First-principles data

Ag3VTe4 (Pmn21), substitutional I impurity at the Te site (site 3 of 3), 1 of 16 replaced / optB88-vdW (remark: doubtful: it includes the strain energy of another functional's geometry) / substitution energy: -0.62 eV
Co2Pt2Ni4Si3Ge (I4mm) / GGA-PBEsol / formation energy: -0.51 eV per atom
CeIr2B2C (I4/mmm) / SG4 / density of states within about 0.4 eV of the Fermi level: 1.100 states/eV per atom
CdVO3(100) surface (Pnma), 21.4 Å slab / r²SCAN+D3(BJ) / surface energy: 0.97 J/m²
quaternary Heusler MnRhCoSn(110) surface, 8.6 Å slab / DFT-LDA / work function: 4.65 eV
HfSnTe2 (P4mm) / DFT-LDA / calculated band gap: 0.00 eV
TaMoO4 (Cmmm) / GGA-PBEsol / elastic Debye temperature: 547.4 K
CdZn3Se3Te(11-20) surface (P3m1), 6.2 Å slab / GGA-PBEsol / ionization energy: 5.65 eV